Computed values

formula  space group  case  theory  remark  IP [eV]
Mo2VSe5Te  Cm  sheet, 1 layer  HSE06+D3(BJ)  doubtful  5.80
Bi<sub>2</sub>S<sub>2</sub>Se  -  2D slab  DFT (LDA)  -  6.47
TlHfS2Cl  P21/m  (010) surface, 12.8 Å film  DFT-HSE06  -  6.14
Hf2STe3  C2/m  sheet, 1 layer  r2SCAN+D3(BJ)  -  4.82
KBaSb  F-43m  (110) surface, 14.4 Å film  DFT-r2SCAN  -  3.10
hexagonal H<sub>3</sub>O<sub>3</sub>Y(0001) surface  P6<sub>3</sub>/m  7.0 Å slab  SCAN  -  5.77
SeTe<sub>2</sub>Zn<sub>3</sub>(10-10) surface  P6<sub>3</sub>mc  3.6 Å slab  DFT-PBEsol  -  5.34
MgN<sub>2</sub>Sn  -  (100)-oriented film, t<sub>film</sub> ≈ 9 Å, surface ∥ parent {10-10}_hex, Pb replacing the outermost Sn  DFT-r2SCAN  -  4.84
RuSe<sub>2</sub>  C2/m  2D slab, 2 monolayers  rVV10  -  5.15
FTl  Pbcm  2D slab, thickness 1 layer  r2SCAN+rVV10  -  6.09
TaSe2H  R3m  sheet, 3 layers  rev-vdW-DF2  doubtful  5.74
HfS<sub>8</sub>Sn<sub>2</sub>Zr  -  (100)-oriented film, thickness of about 12 Å, with substitution of the outermost S by Se  DFT-r2SCAN  -  5.94
S<sub>4</sub>TeZr  -  neutral tellurium monovacancy in a sheet, 36-atom supercell  DFT-HSE06  -  6.69
Cs2UO4  I4/mmm  (100) surface, 8.7 Å film  PBEsol+U  -  3.67
CdHgS<sub>3</sub>Zn(100) surface  P2<sub>1</sub>  6.0 Å slab  DFT-HSE06  -  6.42
CsKPdH4  I-4m2  (100) surface, 9.1 Å film  AM05  -  4.07
GaAl3As2Sb2  P3m1  (11-20) surface, 8.3 Å film  DFT (LDA)  -  5.19
Pd<sub>3</sub>S<sub>8</sub>V<sub>2</sub>  P-3m1  2D slab, 2 monolayers  vdW-DF  -  6.77
Hf<sub>3</sub>S<sub>5</sub>Se<sub>5</sub>Ti<sub>2</sub>  Cm  2D slab, thickness 1 layer  optB88-vdW  -  5.86
AgF<sub>2</sub>Rb(10-10) surface  R-3m  7.1 Å slab  DFT-r2SCAN  -  5.24
Br<sub>3</sub>Cs(010) surface  Pnma  6.5 Å slab  HISS+SOC  -  7.24
Na4GaI5  C2/m  (110) surface, 8.6 Å film  N12  -  5.17
N<sub>2</sub>Se<sub>2</sub>Sr<sub>5</sub>(110) surface  C2/m  9.2 Å slab  r2SCAN+D4  -  3.58
α-O<sub>3</sub>U(10-10) surface  P-3m1  19.5 Å slab  HISS+SOC  -  8.89